Calculated properties

According to rVV10, a 2D form of monoclinic In2 S1 Se2 (C2/m) (2-layer) has an electron effective mass of 0.14 m0.
At the r²SCAN level, the (100) facet of tetragonal Er1 Si1 Ti1 (P4/nmm) (4.0-Å-thick slab) (remark: doubtful) shows a workfunction of 3.16 eV.
According to GGA-PBEsol, monoclinic Ag1 Cu21 Ir2 (P2/m) has an average DOS within approximately ±0.4 eV of the Fermi level of 0.455 states/eV per atom and a mixing enthalpy with respect to Pmmm AgCu7 and Pmmm IrCu7 of 8.650 meV per atom.
At the HSE level, the (100) surface of HfCu4Zn4 (I4/mmm) (16.8 Å film) shows a computed bandgap energy of 0.00 eV.
At the r²SCAN level, Hf12Ta8Ga11Ge (Amm2) shows an average DOS within approximately ±0.4 eV of the Fermi level of 0.444 states/eV per atom.
At the r2SCAN+D3(BJ)-ATM level, neutral interstitial selenium in rhombohedral F3 Se1 Sr3 (R-3) (28-site supercell, all Δμ = 0 relative to the elemental phases) (remark: doubtful: it includes the strain energy of another functional's geometry) shows a formation enthalpy of -5.19 eV.
According to LDA (VWN), the (110) facet of cubic Hg1 Tl1 (Pm-3m) (5.3-Å-thick slab) (remark: doubtful: it includes the strain energy of another functional's geometry) has a surface energy of 0.47 J/m².
At the r²SCAN level, a neutral Ir-on-Co antisite (next to 4 Fe and 8 Ir) in FeIr4Co3 (I4/mmm) (32-atom cell) shows an average DOS within approximately ±0.4 eV of the Fermi level of 1.159 states/eV per atom, a spin polarisation near the Fermi level of -5.40 %, a total spin moment per cell of 39.34 μ_B and a max. atomic spin moment ms of 3.158 μ_B.
According to PET-OMat-S (machine-learned potential), orthorhombic Mg1 Sc2 Si1 Sn1 (Pmc21) has a bulk elastic modulus of 75 GPa.
At the MACE-MPA-0+D3(BJ) (machine-learned potential) level, rhombohedral Bi2 S2 Se1 (R-3m) shows an average volume per atom of 26.8 Å3/atom.
According to GGA-PBEsol, the (100) facet of monoclinic Ga2 In3 Sn2 (C2/m) (15.3-Å-thick slab) has a surface energy of 0.50 J/m².
According to MS-B86bl, a neutral Te vacancy (site 1 of 2) in Y8SbAs3Te4 (R-3m) (32-atom cell) has an average DOS within approximately ±0.4 eV of the Fermi level of 0.392 states/eV per atom.